r2SCAN+rVV10 run on amorphous silicon oxycarbide with 9% C and no H (modelled as Si42C10O64), one CH4 molecule, at one cell's lowest site, centred 3.49 Å from the nearest atom of the undisturbed glass, closest contact H to O 2.76 Å (remark: not checked against measurements; the glass is a bond-switching model) finished: incorporation energy E_inc (free-gas reference, negative means bound) = -0.36 eV, zero-point correction to the dissolution energy = 0.03 eV
HSE06 on r2SCAN+rVV10 geometries run on sphalerite-type ZnO with Mg occupying 33.3% of the cation sublattice, fully relaxed, single Zn32Mg16O48 SQS (remark: not checked against measurements) finished: valence-band maximum relative to that of the wurtzite phase, aligned at the anions = 0.03 eV, CBM relative to wurtzite CBM (aligned at the anions) = -0.11 eV
r2SCAN+rVV10 run on TiO2:Al,F (rutile, 1 Al_Ti + 1 F_O in 8 f.u.), pseudomorphic (110) film on IrO2, lowest-energy arrangement identified, monoclinic Cm, parent rutile axes, a ≤ b (remark: not checked against measurements; undoped rutile TiO2 comes out much too soft; includes local shifts around the defects) finished: mean polar off-centring of titanium along the a axis = 0.003 Å, mean polar displacement Δ_Ti along b = 0.003 Å, average polar displacement of Ti along c = 0.202 Å
HISS run on fluorine incorporated in place of oxygen in an amorphous In-Ga-O network (In-to-Ga ratio of 2 to 1), O site, originally CN = 3 with r(O–Ga) = 1.86, 1.94 Å and r(O–In) = 2.26 Å, E_C − E_F = 0, w.r.t. ½F2 and ½O2 (remark: a learned potential made the glass; not checked against measurements; one site in one model; includes a lasting rearrangement of the glass) finished: defect formation energy, q = -1 = 1.43 eV